{"compound": "α-quartz SiO2", "system": "P diffusing interstitially, path: the lowest for long-range travel along one line, charge -1", "method": "r²SCAN", "remark": "a rival form or path lies close; not checked against measurements", "migration volume (positive if pressure raises the barrier) [Å³]": -17.4, "slope of the migration barrier with tensile biaxial strain in the (001) plane [meV/%]": 81, "slope of the migration barrier with tensile strain under uniaxial stress along [100] (minimum over orientations) [meV/%]": 25, "slope of the migration barrier with tensile strain under uniaxial stress along [100] (maximum over orientations) [meV/%]": 43}
{"compound": "cubic diamond (C)", "system": "Al diffusing interstitially, path: the lowest for long-range travel, charge +1", "method": "r²SCAN", "remark": "this method missed its lab check", "migration volume (positive if pressure raises the barrier) [Å³]": 1.2, "slope of the migration barrier with tensile biaxial strain in the (001) plane (minimum over orientations) [meV/%]": -96, "slope of the migration barrier with tensile biaxial strain in the (001) plane (maximum over orientations) [meV/%]": -40, "slope of the migration barrier with tensile strain under uniaxial stress along [110] (minimum over orientations) [meV/%]": -362, "slope of the migration barrier with tensile strain under uniaxial stress along [110] (maximum over orientations) [meV/%]": 268}
{"compound": "Mo", "system": "vacancy-assisted diffusion of substitutional Ni on Mo sites, path: the lowest for long-range travel", "method": "GGA-PBEsol", "remark": "this method missed its lab check", "migration volume (positive if pressure raises the barrier) [Å³]": -0.6, "slope of the migration barrier with tensile biaxial strain in the (110) plane (minimum over orientations) [meV/%]": -37, "slope of the migration barrier with tensile biaxial strain in the (110) plane (maximum over orientations) [meV/%]": 47, "slope of the migration barrier with tensile strain under uniaxial stress along [100] (minimum over orientations) [meV/%]": -12, "slope of the migration barrier with tensile strain under uniaxial stress along [100] (maximum over orientations) [meV/%]": 14}
{"compound": "Ru", "system": "vacancy-assisted diffusion of substitutional Ge on Ru sites, path: the lowest for long-range travel", "method": "r²SCAN", "remark": "a rival form or path lies close; the same calculation in PBEsol missed its lab check", "migration volume (positive if pressure raises the barrier) [Å³]": 2.2, "slope of the migration barrier with tensile biaxial strain in the (001) plane [meV/%]": -89, "slope of the migration barrier with tensile strain under uniaxial stress along [100] (minimum over orientations) [meV/%]": -72, "slope of the migration barrier with tensile strain under uniaxial stress along [100] (maximum over orientations) [meV/%]": 46}
{"compound": "4H-SiC", "system": "Cu diffusing interstitially, path: the lowest for long-range travel, charge +1", "method": "r²SCAN", "remark": "a rival form or path lies close; not checked against measurements", "migration volume (positive if pressure raises the barrier) [Å³]": 1.9, "slope of the migration barrier with tensile biaxial strain in the (001) plane [meV/%]": -19, "slope of the migration barrier with tensile strain under uniaxial stress along [100] (minimum over orientations) [meV/%]": -49, "slope of the migration barrier with tensile strain under uniaxial stress along [100] (maximum over orientations) [meV/%]": 13}
{"compound": "gallium nitride GaN", "system": "vacancy-assisted diffusion of substitutional Sc on Ga sites, path: the lowest for long-range travel within one plane, charge -3", "method": "GGA-PBEsol", "remark": "a rival form or path lies close; not checked against measurements", "migration volume (positive if pressure raises the barrier) [Å³]": -2.1, "slope of the migration barrier with tensile biaxial strain in the (001) plane [meV/%]": 101, "slope of the migration barrier with tensile strain under uniaxial stress along [100] (minimum over orientations) [meV/%]": -21, "slope of the migration barrier with tensile strain under uniaxial stress along [100] (maximum over orientations) [meV/%]": 131}
{"compound": "corundum (Al2O3)", "system": "Ga diffusing interstitially, path: the lowest for long-range travel, charge +1", "method": "GGA-PBEsol", "remark": "a rival form or path lies close; not checked against measurements", "migration volume (positive if pressure raises the barrier) [Å³]": 0.9, "slope of the migration barrier with tensile biaxial strain in the (001) plane [meV/%]": -79, "slope of the migration barrier with tensile strain under uniaxial stress along [100] (minimum over orientations) [meV/%]": -77, "slope of the migration barrier with tensile strain under uniaxial stress along [100] (maximum over orientations) [meV/%]": 11}
{"compound": "CuAu-type In0.5Ga0.5As", "system": "C diffusing interstitially, an ordered alloy, path: the lowest for long-range travel within one plane, charge +2", "method": "HSE", "remark": "a rival form or path lies close; not checked against measurements", "migration volume (positive if pressure raises the barrier) [Å³]": 4.0, "slope of the migration barrier with tensile biaxial strain in the (001) plane [meV/%]": 18, "slope of the migration barrier with tensile strain under uniaxial stress along [100] of the tetragonal cell (minimum over orientations) [meV/%]": -38, "slope of the migration barrier with tensile strain under uniaxial stress along [100] of the tetragonal cell (maximum over orientations) [meV/%]": 56}